First-principles data

Compound & Case & Method & Binding energy of the complex (energy cost of separating the pair) for (La(Hf)-Ta(Hf))• from La(Hf)× + Ta(Hf)• [eV] & Binding energy of the complex (energy cost of separating the pair) for (La(Hf)-Ta(Hf))× from La(Hf)′ + Ta(Hf)• [eV] & Binding energy of the complex (energy cost of separating the pair) for (La(Hf)-Ta(Hf))′ from La(Hf)′ + Ta(Hf)× [eV] & Binding energy of the complex (energy cost of separating the pair) for (La(Hf)-Ta(Hf))′′ from La(Hf)′ + Ta(Hf)′ [eV] \\
\hline
baddeleyite-type hafnium oxide & La-Ta pair (La(Hf)–Ta(Hf)) & DFT-r2SCAN & 0.18 & 0.33 & 0.16 & -0.03 \\